Simulation summary

| compound | system | functional | remark | E − E_ref (ref.: bulk monoclinic P21/c with isolated H₂O at 0 K) [meV per cation] |
|---|---|---|---|---|
| unsupported 8-cation-layer ZrO₂ (112) slab cleaved from the tetragonal P42/nmc phase | hkl in the 3.6 × 3.6 × 5.2 Å cell setting, 1 H₂O/37 Å² adsorbed on each face | r2SCAN on r2SCAN+rVV10 geometries | not checked against measurements; it may have no barrier to the lower form; only metastable | 281.1 |